Simulation summary

SrPtP2 [P2/m] / HISS / elastic Debye temperature: 310.5 K
LaNiCu$_{2}$ [No. 160] / PBEsol / elastic Debye temperature: 259.2 K
TlZrS2Cl [P21/m] / PET-OMat-S (machine-learned potential) / elastic Debye temperature: 189.2 K
NbVMo [No. 156] / HSE06 / elastic Debye temperature: 380.9 K